Computed values

Compound & Symmetry & Case & Theory & Result \\
\hline
Ag2MgHgAs2S6 & P1 & +0.75% uniaxial strain along [100] & mBJ & electron effective mass 0.67 m_e \\
Co$_2$RuSi$_6$ & P$\bar{3}$m1, trigonal & ε = +3% along [0001], all other strain components zero & PBEsol & density of states within about 0.2 eV of the Fermi level 0.347 states/eV per atom; energy relative to the unstrained cell 9.343 meV/atom; uniaxial stress, positive in tension 6.657 GPa \\
ordered Na$_{0.5}$Li$_{0.5}$H & P4/mmm, tetragonal & -2% isotropic strain within the (001) plane & PBE+D3(BJ) & electron effective mass 0.46 m_e \\
Al3BN4 & Cmc21 & - & PBE & volume 9 Å³/atom \\